{"formula": "hexagonal NaPt₃B", "sg": "#191", "case": "structure optimized with r2SCAN", "xc": "HSE06", "Sharvin conductance per unit area through the (0001) plane [×10¹⁵ S/m²]": 0.518, "Sharvin conductance per unit area through the (101̄0) plane [×10¹⁵ S/m²]": 0.458, "Sharvin conductance per unit area through the (112̄0) plane [×10¹⁵ S/m²]": 0.474, "Sharvin conductance per unit area through the (101̄1) plane [×10¹⁵ S/m²]": 0.537}
{"formula": "tetragonal lutetium nickel borocarbide", "sg": "#139", "case": "structure optimized with r2SCAN", "xc": "LAK", "Sharvin conductance per unit area through the (001) plane [×10¹⁵ S/m²]": 0.727, "Sharvin conductance per unit area through the (100) plane [×10¹⁵ S/m²]": 0.729, "Sharvin conductance per unit area through the (110) plane [×10¹⁵ S/m²]": 0.794, "Sharvin conductance per unit area through the (101) plane [×10¹⁵ S/m²]": 0.744, "Sharvin conductance per unit area through the (111) plane [×10¹⁵ S/m²]": 0.788}
{"formula": "hexagonal ZrCo₆Ge₆", "sg": "#191", "case": "structure optimized with r2SCAN", "xc": "r2SCAN", "Sharvin conductance per unit area through the (0001) plane [×10¹⁵ S/m²]": 0.756, "Sharvin conductance per unit area through the (101̄0) plane [×10¹⁵ S/m²]": 0.309, "Sharvin conductance per unit area through the (112̄0) plane [×10¹⁵ S/m²]": 0.314, "Sharvin conductance per unit area through the (101̄1) plane [×10¹⁵ S/m²]": 0.460}
{"formula": "orthorhombic hafnium diantimonide", "sg": "#58", "case": "r2SCAN cell and atomic positions, with b > a > c", "xc": "PBEsol", "Sharvin conductance per unit area through the (111) plane [×10¹⁵ S/m²]": 0.100}
{"formula": "orthorhombic NbPtSi", "sg": "#62", "case": "relaxed using the r2SCAN functional, b the shortest axis and c the longest", "xc": "HSE06", "Sharvin conductance per unit area through the (111) plane [×10¹⁵ S/m²]": 0.365}
{"formula": "NbRhSi", "sg": "Pnma", "case": "r2SCAN structure, axes b < a < c", "xc": "PBEsol", "Sharvin conductance per unit area through the (001) plane [×10¹⁵ S/m²]": 0.145, "Sharvin conductance per unit area through the (100) plane [×10¹⁵ S/m²]": 0.148, "Sharvin conductance per unit area through the (010) plane [×10¹⁵ S/m²]": 0.182, "Sharvin conductance per unit area through the (110) plane [×10¹⁵ S/m²]": 0.171, "Sharvin conductance per unit area through the (101) plane [×10¹⁵ S/m²]": 0.145, "Sharvin conductance per unit area through the (011) plane [×10¹⁵ S/m²]": 0.179}
{"formula": "Laves phase Mg₂Cu₃Si", "case": "structure optimized with r2SCAN", "xc": "HSE06", "Sharvin conductance per unit area through the (0001) plane [×10¹⁵ S/m²]": 0.635, "Sharvin conductance per unit area through the (101̄0) plane [×10¹⁵ S/m²]": 0.386, "Sharvin conductance per unit area through the (112̄0) plane [×10¹⁵ S/m²]": 0.399, "Sharvin conductance per unit area through the (101̄1) plane [×10¹⁵ S/m²]": 0.474}
{"formula": "orthorhombic Hf₃Ni₄Ge₄", "sg": "#71", "case": "r2SCAN-relaxed structure, a < b < c", "xc": "r2SCAN", "Sharvin conductance per unit area through the (111) plane [×10¹⁵ S/m²]": 0.226}
{"formula": "cubic CaPb₃", "sg": "#221", "case": "structure optimized with r2SCAN", "xc": "r²SCAN with spin–orbit coupling", "remark": "the lattice has imaginary phonons at 295 K in one or more functionals", "Sharvin conductance per unit area through the (001) plane [×10¹⁵ S/m²]": 0.234, "Sharvin conductance per unit area through the (110) plane [×10¹⁵ S/m²]": 0.257, "Sharvin conductance per unit area through the (111) plane [×10¹⁵ S/m²]": 0.261}
{"formula": "rhombohedral La₃Pt₄", "sg": "#148", "case": "structure optimized with r2SCAN", "xc": "LAK", "Sharvin conductance per unit area through the (0001) plane [×10¹⁵ S/m²]": 0.310, "Sharvin conductance per unit area through the (101̄0) plane [×10¹⁵ S/m²]": 0.218, "Sharvin conductance per unit area through the (112̄0) plane [×10¹⁵ S/m²]": 0.216, "Sharvin conductance per unit area through the (101̄1) plane [×10¹⁵ S/m²]": 0.293}
{"formula": "gamma-ZrNiH₃", "case": "r²SCAN meta-GGA geometry, axes labelled b, c, a from longest to shortest", "xc": "r2SCAN", "Sharvin conductance per unit area through the (111) plane [×10¹⁵ S/m²]": 0.568}
{"formula": "orthorhombic La₂Rh₃Si₅", "sg": "#72", "case": "r2SCAN cell and atomic positions, with b > a > c", "xc": "LAK", "Sharvin conductance per unit area through the (111) plane [×10¹⁵ S/m²]": 0.316}
{"formula": "YPt2Si", "sg": "Pnma", "case": "r2SCAN structure, axes c < b < a", "xc": "PBEsol", "Sharvin conductance per unit area through the (111) plane [×10¹⁵ S/m²]": 0.316}
{"formula": "orthorhombic IrCuAl₂", "sg": "#67", "case": "r²SCAN meta-GGA geometry, axes labelled b, c, a from longest to shortest", "xc": "r²SCAN with spin–orbit coupling", "Sharvin conductance per unit area through the (111) plane [×10¹⁵ S/m²]": 0.105}
{"formula": "cubic BaPtP", "sg": "#198", "case": "structure optimized with r2SCAN", "xc": "HSE06", "Sharvin conductance per unit area through the (001) plane [×10¹⁵ S/m²]": 0.121, "Sharvin conductance per unit area through the (110) plane [×10¹⁵ S/m²]": 0.123, "Sharvin conductance per unit area through the (111) plane [×10¹⁵ S/m²]": 0.124}
{"formula": "FeB-type titanium monosilicide", "sg": "#62", "xc": "r2SCAN", "remark": "not checked against measurements", "Sharvin conductance per unit area through the (001) plane [×10¹⁵ S/m²]": 0.231, "Sharvin conductance per unit area through the (100) plane [×10¹⁵ S/m²]": 0.235, "Sharvin conductance per unit area through the (010) plane [×10¹⁵ S/m²]": 0.249, "Sharvin conductance per unit area through the (110) plane [×10¹⁵ S/m²]": 0.244, "Sharvin conductance per unit area through the (101) plane [×10¹⁵ S/m²]": 0.238, "Sharvin conductance per unit area through the (011) plane [×10¹⁵ S/m²]": 0.247}
{"formula": "tetragonal ScCo₂Si₂", "sg": "#139", "case": "structure optimized with r2SCAN", "xc": "r2SCAN", "Sharvin conductance per unit area through the (001) plane [×10¹⁵ S/m²]": 0.629, "Sharvin conductance per unit area through the (100) plane [×10¹⁵ S/m²]": 0.458, "Sharvin conductance per unit area through the (110) plane [×10¹⁵ S/m²]": 0.443, "Sharvin conductance per unit area through the (101) plane [×10¹⁵ S/m²]": 0.484, "Sharvin conductance per unit area through the (111) plane [×10¹⁵ S/m²]": 0.468}
{"formula": "SnP", "sg": "I4mm", "xc": "RPBE", "remark": "not checked against measurements", "Sharvin conductance per unit area through the (001) plane [×10¹⁵ S/m²]": 0.204, "Sharvin conductance per unit area through the (100) plane [×10¹⁵ S/m²]": 0.759, "Sharvin conductance per unit area through the (110) plane [×10¹⁵ S/m²]": 0.655, "Sharvin conductance per unit area through the (101) plane [×10¹⁵ S/m²]": 0.646, "Sharvin conductance per unit area through the (111) plane [×10¹⁵ S/m²]": 0.611, "ballistic conductance per area, mean over all planes [×10¹⁵ S/m²]": 0.577}
{"formula": "γ′-Cu₃Al", "case": "with lattice parameters ordered a < b", "xc": "r2SCAN", "remark": "not checked against measurements", "Sharvin conductance per unit area through the (001) plane [×10¹⁵ S/m²]": 0.933, "Sharvin conductance per unit area through the (100) plane [×10¹⁵ S/m²]": 1.05, "Sharvin conductance per unit area through the (010) plane [×10¹⁵ S/m²]": 0.942, "Sharvin conductance per unit area through the (110) plane [×10¹⁵ S/m²]": 0.997, "Sharvin conductance per unit area through the (101) plane [×10¹⁵ S/m²]": 1.01, "Sharvin conductance per unit area through the (011) plane [×10¹⁵ S/m²]": 0.959}
{"formula": "fluorite-type niobium dihydride", "sg": "#225", "case": "structure optimized with r2SCAN", "xc": "HSE06", "Sharvin conductance per unit area through the (001) plane [×10¹⁵ S/m²]": 0.960, "Sharvin conductance per unit area through the (110) plane [×10¹⁵ S/m²]": 0.923, "Sharvin conductance per unit area through the (111) plane [×10¹⁵ S/m²]": 0.913}
{"formula": "rhombohedral Li₃In₂", "sg": "#166", "case": "structure optimized with r2SCAN", "xc": "HSE06", "Sharvin conductance per unit area through the (0001) plane [×10¹⁵ S/m²]": 0.371, "Sharvin conductance per unit area through the (101̄0) plane [×10¹⁵ S/m²]": 0.462, "Sharvin conductance per unit area through the (112̄0) plane [×10¹⁵ S/m²]": 0.463, "Sharvin conductance per unit area through the (101̄1) plane [×10¹⁵ S/m²]": 0.444}
{"formula": "vanadium aluminum carbide MAX phase", "case": "structure optimized with r2SCAN", "xc": "LAK", "Sharvin conductance per unit area through the (0001) plane [×10¹⁵ S/m²]": 0.328, "Sharvin conductance per unit area through the (101̄0) plane [×10¹⁵ S/m²]": 0.761, "Sharvin conductance per unit area through the (112̄0) plane [×10¹⁵ S/m²]": 0.760, "Sharvin conductance per unit area through the (101̄1) plane [×10¹⁵ S/m²]": 0.752}
{"formula": "LaTiGe3", "sg": "P63/mmc", "case": "r2SCAN structure", "xc": "r2SCAN", "Sharvin conductance per unit area through the (0001) plane [×10¹⁵ S/m²]": 0.242, "Sharvin conductance per unit area through the (101̄0) plane [×10¹⁵ S/m²]": 0.227, "Sharvin conductance per unit area through the (112̄0) plane [×10¹⁵ S/m²]": 0.229, "Sharvin conductance per unit area through the (101̄1) plane [×10¹⁵ S/m²]": 0.225}
{"formula": "MgHg2", "sg": "I4/mmm", "case": "r2SCAN structure", "xc": "LAK", "Sharvin conductance per unit area through the (001) plane [×10¹⁵ S/m²]": 0.489, "Sharvin conductance per unit area through the (100) plane [×10¹⁵ S/m²]": 0.583, "Sharvin conductance per unit area through the (110) plane [×10¹⁵ S/m²]": 0.601, "Sharvin conductance per unit area through the (101) plane [×10¹⁵ S/m²]": 0.579, "Sharvin conductance per unit area through the (111) plane [×10¹⁵ S/m²]": 0.599}